Calculated properties

c-Si, iron in an interstitial position (Fe<sub>i</sub>), charge +1, spin 3/2, about C3v symmetry, nucleus: Si with 4 Si at 2.35 to 2.36 Å, 4.53 Å from the atom with the most spin, mean of 3 alike by r²SCAN on HSE06 geometries (remark: the isotropic part lacks core polarization) → isotropic ²⁹Si hyperfine coupling a -2.46 MHz, axial ²⁹Si hyperfine coupling b (A∥ = a + 2b) -0.36 MHz